rVV10 predicts that Sc<sub>W</sub> in ordered W<sub>0.5</sub>Mo<sub>0.5</sub>SSe in Pmn2<sub>1</sub>, No. 31 (1 in 4) (remark: doubtful: the cell isn't fully relaxed) has a net spin magnetisation per cell of 0.079 Bohr magnetons and a highest spin magnetic moment among all atomic sites of 0.166 Bohr magnetons.
DFT-PBEsol gives Ta substituting for Ti in LiNbO3-type ZnTiO3 in R3c (1 in 14) a net spin magnetisation per cell of 0.993 Bohr magnetons and a highest spin magnetic moment among all atomic sites of 0.097 Bohr magnetons.
rev-vdW-DF2+U gives W<sub>Ta</sub> in triple perovskite Ba<sub>3</sub>CoTa<sub>2</sub>O<sub>9</sub> (1 in 4) a net spin magnetisation per cell of 5.001 Bohr magnetons and a highest spin magnetic moment among all atomic sites of 2.685 Bohr magnetons.
DFT-r2SCAN gives a neutral Cd vacancy in Cd2HgO3 in Cm (30-atom cell) a net spin magnetisation per cell of 2 Bohr magnetons and a highest spin magnetic moment among all atomic sites of 0.316 Bohr magnetons.